{"compound": "sodium manganese tin selenide Na2MnSnSe4", "space_group": "I-4", "system": "neutral V_Na (site 2 of 2), 32-atom host supercell, chemical potentials taken from the elemental phases", "method": "r2SCAN", "formation energy [eV]": 3.03}